HSE gives monoclinic TaRu2Te6 in C2/m a theoretical E_gap of 0.00 eV.
HSE predicts that rhombohedral AgBiIn4S8 in R3m has a theoretical E_gap of 0.69 eV.
r2SCAN+U+rVV10 gives Pb2CrCl6 in P21/c a theoretical E_gap of 1.90 eV.
HSE predicts that orthorhombic lead sulfite (PbSO3) in Pnma has a theoretical E_gap of 4.97 eV.